We ran DFT (r2SCAN) on rhombohedral RbAg₄Sb₂(112̄0) in R3̄m, rhombohedral and found that its electron work function is 3.99 eV.
When alpha-NaAlO2 in R-3m is calculated with r2SCAN+rVV10, the DOS effective mass of electrons mde is 0.41 mₑ, the DOS effective mass md* for holes is 11.76 mₑ, the minimum energy separation to the next conduction band for states near the CBM is 3.41 eV, the electron effective mass in the lightest direction is 0.41 mₑ, the heaviest principal electron mass is 0.43 mₑ and the abs(Ec↑ − Ec↓) is 0.00 eV.
We ran DFT (r2SCAN) on orthorhombic Ti₂TcSi₆(130) in C222, orthorhombic and found that its surface energy γ is 1.83 J/m².
We ran DFT (r2SCAN) on ilmenite-type magnesium metastannate(0001) in R3̄, rhombohedral and found that its E_vac − E_VBM is 6.21 eV.